Calculated properties

a parallel bilayer of Bi2Se3 on InSe in AbbA BcAbC stacking, sites lettered from the bottom, anions in capitals, strained to a common lattice by rev-vdW-DF2 (remark: not checked against measurements; sensitive to the choice of valence shells) → d_int (distance between the layers' facing atomic planes) 2.895 angstrom
clean Ru(0001), reaction SiH4 → SiH3* + H* (dissociative adsorption), 1.01 nm² cell by RPBE//r2SCAN+rVV10 (remark: not checked against measurements; other bonds change too) → energy of reaction, from isolated reactants to product -2.17 eV
MoF6 on Ir(111) bearing a (2×2) quarter layer of O at fcc sites, coverage 0.98 per nm², intact by r2SCAN+rVV10 (remark: not checked against measurements; partly dissociated, with a bond stretched by over 18%; a bond of the surface opens) → adsorbate binding energy E_b (more negative = stronger binding) -1.29 eV
CHCHCHCHCCHCHCH adsorbed on Al-terminated θ-CuAl2(001) by rev-vdW-DF2 (remark: this method missed its lab check) → E_f (vs. CH4(g), H2(g)) 8.75 eV
amorphous mixed oxide of indium, gallium and zinc in the atomic proportions 1:3:2, In atom (bonded to 6 O; 3.87 Å from the defect) at an O vacancy holding two H (charge 0; as two H on metals; the missing O was bonded to 1 Ga and 3 Zn; nearest metals Ga at 1.8 Å, Zn at 2.0 Å, Zn at 2.2 Å, Zn at 2.2 Å and Ga at 3.0 Å) by r2SCAN (remark: such values missed their lab check, which had only other elements; a learned potential made the glass; the sign means little, as η is near 1) → ¹¹⁵In NMR quadrupolar coupling parameter C_Q 178 MHz, quadrupolar asymmetry parameter η_Q 0.93
clean p(2×2) Si(100) with tilted (buckled) surface dimers and adsorbed C2H4, coverage 0.85 per nm², intact by r2SCAN+rVV10 (remark: this method missed its lab check) → adsorbate binding energy E_b (more negative = stronger binding) -2.34 eV
Me2S2 adsorbed on hydroxylated α-Al2O3(0001), with 15.3 bridging OH per nm², coverage 0.73 per nm², intact by RPBE-D3//r2SCAN+rVV10 (remark: not checked against measurements) → adsorbate binding energy E_b (more negative = stronger binding) -0.62 eV
interstitial H atom in the vicinity of the a-HfO2/a-InGaZn4O7 interface, 2.7 Å into the amorphous HfO2 from interface 1, bonded to 1 O at charge +1, bonded to 1 Ga + 1 Zn at charge -1, Fermi level at the VBM of amorphous InGaZn4O7, against H2 molecules by HSE06 (remark: one site in one model; its depth differs with its charge; not checked against measurements) → defect formation energy E_f for q = -1 3.66 eV